Simulation summary

## B substituting for Si at the Σ3 (111)[1-10] symmetric tilt grain boundary in diamond-cubic Si, substituting on the most open Si site, charge 0, one solute atom per 1.16 nm²
r2SCAN results
remark: not checked against measurements; a carrier is delocalized, so it depends on the cell's size
E_seg relative to a substitutional site in bulk Si (negative if bound): 0.03 eV